DFT results

* elemental silicon, selenium-gold pair (SeSi–AuSi), q = 0, S = 1/2, approximate Cs symmetry: PBEsol on HSE06 geometries (remark: not a gapped ground state in this method; sensitive to the k-mesh) total spin population on the Au atoms 0.15 electrons, total spin population on the Se atoms 0.01 electrons, total spin population on the Si atoms 0.84 electrons